DFT results

We ran rev-vdW-DF2 on O2 adsorbed on the (0001) surface of Ru precovered with 3.1 Me-amd per nm² (1.59 nm² cell, Me-amd: N,N'-dimethylacetamidinate) and found that its smallest bond length between O of the adsorbate and Ru of the surface is 2.00 Å and its d(O–O) in the adsorbate is 1.49 Å.